Computed values

## magnesium cadmium mercury telluride (MgCd2HgTe4) in No. 156, neutral Te-site vacancy (next to 1 Hg and 3 Mg), 32-atom simulation cell
HSE results
computed widest gap in the density of states around E_F: 1.386 eV
computed HOMO-LUMO gap: 1.386 eV

## PtNi3Si4Ge4 in No. 139
GGA-PBEsol results
mean density of states in a window of roughly ±0.4 eV centred on E_F: 0.331 states/eV per atom
shear modulus (VRH average): 37.89 GPa
Young's modulus (Voigt–Reuss–Hill average): 104.3 GPa
highest Γ-point phonon frequency of the simulation cell: 411.0 cm^-1
mixing enthalpy with respect to P4/mmm NiSiGe and P4/mmm PtSiGe: 8.451 meV atom⁻¹
polycrystalline Poisson's ratio ν (Hill average): 0.376

## TiCrMnAl intermetallic in No. 216, (110) surface plane, d_slab = 4.2 Å
DFT-LDA results
remark: doubtful
net spin moment: 1.2 μB per atom

## CuBaSeF in No. 129
DFT-LDA results
remark: doubtful: it includes the strain energy of another functional's geometry
formation enthalpy: -2.1 eV/atom